Computed values

With HSE06, we obtain for CoCr2SnO6 in R3 (in the unit cell of MnCr2SnO6) a largest spin moment on one atom of 2.910 μB.
Calculations on NpH2 in Fm-3m (+0.8% biaxial strain in the (001) plane) with HSE06 (remark: not the ground state) yield a calculated band gap of 0.00 eV.
Calculations on C30H18 in C2/c (at 8 GPa) with HSE06+D3 yield a longest distance from H to its first shell of neighbours of 1.079 Å and a change in volume of -23.85 %.
Calculations on CsCaSbCl6 in P312 with MACE-MPA-0 (machine-learned potential) yield a lowest optical phonon at the zone centre (negative if imaginary) of 39.57 cm⁻¹.
Calculations on t-ZrO2 (+2.25% shear deformation between [100] and [001]) with vdW-DF yield a calculated smallest direct gap of 3.996 eV. When ZrO2 (tetragonal, P42/nmc) is measured, the smallest direct gap is 5.87 eV (film, nanostructure, 5 nm layers in Al2O3 nanolaminate, Al2O3 absorption subtracted, optical transmission and reflection).
Calculations on BaPdZn3 in Pm-3m with PBEsol yield a density of states within about 0.2 eV of the Fermi level of 0.553 states/eV per atom, a shear modulus (Hill average) of 23.98 GPa, a Young's modulus (Hill average) of 63.73 GPa, an elastic constant C11 of 154.7 GPa, an elastic constant C12 of 15.79 GPa and an elastic constant C44 of 9.48 GPa.
With LDA, we obtain for Nb4InSnC2 in P-6m2 (remark: doubtful: it includes the strain energy of another functional's geometry) a formation energy of -0.52 eV per atom.
With GW (G0W0 from PBEsol), we obtain for chalcopyrite AgAlS2 (+4.5% shear deformation between [110] and [001]) a calculated band gap of 2.99 eV. In experiments on unstrained AgAlS2 (chalcopyrite, I-42d), the band gap is 3.13 eV.
Calculations on NaScSSe in R3m with PBE0 yield a calculated smallest direct gap of 3.972 eV.
With PBEsol, we obtain for AuAs3O6 in P2/m a lowest optical phonon at the zone centre (negative if imaginary) of -171.9 cm⁻¹.
With LDA, we obtain for Rh2CoGe in I4/mmm (in the unit cell of Rh2CoSn) a density of states within about 0.2 eV of the Fermi level of 1.135 states/eV per atom, a mean Fermi velocity of 2.458 10⁵ m/s, a spin polarisation near the Fermi level of -43.84 %, a largest spin moment on one atom of 1.696 μB, a magnetocrystalline anisotropy (positive for an easy axis) of -0.168 meV/atom and a magnetocrystalline anisotropy per volume (positive for an easy axis) of -1.946 MJ/m³.
With LDA, we obtain for Li2NbVTe4 in P-6m2 a calculated band gap of 0.30 eV.
Calculations on NbIr2Al in Fm-3m with PBEsol yield a formation energy of -0.51 eV per atom.
Calculations on Y2CoPt3Si4 in P-4m2 with LDA+SOC yield a density of states within about 0.2 eV of the Fermi level of 0.534 states/eV per atom, a largest spin moment on one atom of 0.592 μB and a largest orbital moment on one atom, in size of 0.020 μB.
With r2SCAN, we obtain for Al6PSb5 in Pmmm a lattice constant a of 3.205 Å, a lattice constant b of 7.241 Å, a lattice constant c of 10.87 Å, a density of 5.278 g/cm³, a mean distance to the nearest neighbour of 2.863 Å and a shortest distance from P to its first shell of neighbours of 2.611 Å.
With PET-MAD-S 1.6 (machine-learned potential), we obtain for Pd (+1.5% biaxial strain in (111), no Poisson relaxation) an energy relative to the unstrained cell of 7.619 meV/atom and a mean in-plane stress, positive in tension of 5.183 GPa.